DFT results

Task: estimate the r2SCAN meta-GGA result for CuRh3Ni3 (space group P63/m, No. 176).
Answer: saturation magnetisation μ_0M_s 0.81 T and spin polarization of the density of states at the Fermi level -73 %

Q: What does r2SCAN+rVV10 give for WTa2Se2S4 (space group P3m1, No. 156)?
A: The saturation magnetisation μ_0M_s is 0.081 T and the spin polarization of the density of states at the Fermi level is -46 %.

Q: What does r2SCAN meta-GGA give for AgCu3Cr8Se16 (space group R3m)?
A: The saturation magnetisation μ_0M_s is 0.43 T and the spin polarization of the density of states at the Fermi level is 49 %.

Measurements on Fe3B (I-4) find a saturation magnetisation of 1.62 T (tetragonal, 298 K).
Task: estimate the r2SCAN meta-GGA result for tetragonal triiron boride (space group I-4, No. 82).
Answer: saturation magnetisation μ_0M_s 2.15 T and spin polarization of the density of states at the Fermi level -33 %

Experiment gives Co17Th2 (R-3m) a saturation moment per atom of 1.27 μB (Th2Zn17 type, 0 K).
Task: estimate the r2SCAN meta-GGA result for rhombohedral Co17Th2.
Answer: saturation magnetisation μ_0M_s 1.27 T and spin polarization of the density of states at the Fermi level -69 %

Task: estimate the r2SCAN+rVV10 result for PuMgKBr6 (space group P-31c, No. 163).
Answer: saturation magnetisation μ_0M_s 0.19 T

Q: What does r2SCAN meta-GGA give for RbLiCu2(SO4)2(OH)·H2O (space group Cm, No. 8)?
A: The saturation magnetisation μ_0M_s is 0.052 T.

Task: estimate the r2SCAN meta-GGA result for ZrMgSc2 (space group R3m, No. 160).
Answer: saturation magnetisation μ_0M_s 0.016 T and spin polarization of the density of states at the Fermi level 4 %

Q: What does r2SCAN meta-GGA give for Rh9Fe2Cr (space group P4/mmm, No. 123)?
A: The saturation magnetisation μ_0M_s is 0.48 T and the spin polarization of the density of states at the Fermi level is -22 %.

Q: What does r2SCAN meta-GGA give for AlCaF6 (space group Fm-3m, No. 225)?
A: The saturation magnetisation μ_0M_s is 0.089 T and the spin polarization of the density of states at the Fermi level is -100 %.

Q: What does r2SCAN+rVV10 give for C10H18CuN6S2 (space group P-1, No. 2)?
A: The saturation magnetisation μ_0M_s is 0.034 T.

Q: What does r2SCAN+rVV10 give for AmAuRaSe3 (space group Cmcm, No. 63)?
A: The saturation magnetisation μ_0M_s is 0.42 T and the spin polarization of the density of states at the Fermi level is 100 %.

Task: estimate the r2SCAN meta-GGA result for RhY4Sb (space group C2/c, No. 15).
Answer: saturation magnetisation μ_0M_s 0.00 T and spin polarization of the density of states at the Fermi level -23 %

Task: estimate the r2SCAN meta-GGA result for Ag2CuY8 (space group C2/m, No. 12).
Answer: saturation magnetisation μ_0M_s 0.025 T and spin polarization of the density of states at the Fermi level 4 %

Q: What does r2SCAN+rVV10 give for PuRb2Cl5 (space group Pnma, No. 62)?
A: The saturation magnetisation μ_0M_s is 0.25 T.

Q: What does r2SCAN+U give for CeWO4Br (space group Pc)?
A: The saturation magnetisation μ_0M_s is 0.10 T.